rev-vdW-DF2 run on CH3NC(CH3)N/NiSi(010) (Ni/Si-terminated, axis convention b < a < c) finished: shortest bond from adsorbate N to surface Ni = 1.96 Å, shortest bond from adsorbate N to surface Si = 1.83 Å, longest C-N bond length within the adsorbate = 1.46 Å, C-C bond length within the adsorbate = 1.50 Å